Calculated properties

## Cd3Ca5O8 (R-3m, no. 166)
r2SCAN+rVV10 results
shear modulus: 68 GPa
Young's modulus: 174 GPa

## Ni12Si3Sb (Im-3m, no. 229)
DFT-PBEsol results
volume: 10.9 Å³/atom

## Al6ZnOs4Si(001) surface (P21, no. 4)
DFT (r2SCAN) results
work function: 4.67 eV

## PbInPtPd (Cmcm, no. 63)
DFT-PBEsol results
volume: 19.2 Å³/atom

## Zr8Hf7PbO32 (I-42m, no. 121)
hybrid DFT (HSE06) results
calculated band gap with spin-orbit coupling: 4.24 eV

## epsilon-Fe2O3, ion: O, by: vacancy, directions: 1
r2SCAN+U (on a learned potential's structures, which DFT didn't relax again where its forces were small, with any size correction from that potential's own relaxations) results
remark: here with no correction for the supercell's size
migration barrier for O by vacancies along the easiest path: 1.11 eV

## Li20Al4H7F25 (Cm)
DFT (r2SCAN) results
formation energy: -2.69 eV/atom

## Au2SrO4 (I41/a, no. 88)
DFT (r2SCAN) results
density: 9.22 g/cm³
energy above competing phases: -220 meV/atom
cohesive energy: 4.10 eV/atom

## Mn4O4(HF)2(H5O2)(OH)4F5 (P-1)
r2SCAN+rVV10 results
bulk modulus: 47 GPa

## YLaO3 (C2/m, no. 12)
DFT-PBEsol results
magnetic moment: 0.00 μB/atom

## Cd2Cs2O3 (P21/m, no. 11)
DFT (r2SCAN) results
formation energy: -1.24 eV/atom

## CaSr5Si2O10 (C2/c, no. 15)
hybrid DFT (HSE06) results
calculated least direct gap: 5.46 eV
density: 4.42 g/cm³
energy above competing phases: 25 meV/atom